DFT results

r2SCAN+rVV10 run on bare anatase TiO2(101), surface O atom (bonded to 2 Ti, and to Si of the adsorbate; 0.1 Å above the adsorbate-free surface's top heavy atom) beside reacted SiH2Cl2 (split into ClH2Si (on O and Ti) and Cl (on Ti)), coverage 0.86 per nm² (remark: other products may be lower) finished: shortest bond length O-Ti = 2.00 Å, longest bond length O-Ti = 2.11 Å, bond length O-Si (to the adsorbate) = 1.64 Å